Computed values

crystal & space group & functional & result \\
\hline
hexagonal Ti$_{2}$Zn$_{2}$GaAl & P-6m2 & DFT (r2SCAN) & modulus of the gallium nuclear quadrupole coupling e²Qq/h 22.3 MHz; Ga NQR frequency ν$_{NQR}$ (highest line) 11.2 MHz; V$_{zz}$ at the Al nucleus 2.10 ×10²¹ V/m²; EFG asymmetry (Al) 0.00; modulus of the aluminum nuclear quadrupole coupling e²Qq/h 7.45 MHz; Al NQR frequency ν$_{NQR}$ (highest line) 2.23 MHz \\
Mg2Ir5B2As & P4/mbm & DFT (r2SCAN) & modulus of the boron nuclear quadrupole coupling e²Qq/h 0.381 MHz; B NQR frequency ν$_{NQR}$ (highest line) 0.209 MHz; V$_{zz}$ at the As nucleus 4.77 ×10²¹ V/m²; EFG asymmetry (As) 0.00; modulus of the arsenic nuclear quadrupole coupling e²Qq/h 35.9 MHz; As NQR frequency ν$_{NQR}$ (highest line) 17.9 MHz \\
monoclinic NaCu$_{4}$O(PO$_{4}$)$_{2}$Cl & P2$_{1}$/c & r²SCAN+U & modulus of the chlorine nuclear quadrupole coupling e²Qq/h 11.8 MHz; Cl NQR frequency ν$_{NQR}$ (highest line) 5.95 MHz \\
monoclinic LiMnF$_{4}$ & P2$_{1}$/c & r²SCAN+U & modulus of the manganese nuclear quadrupole coupling e²Qq/h 24.2 MHz; Mn NQR frequency ν$_{NQR}$ (highest line) 7.24 MHz \\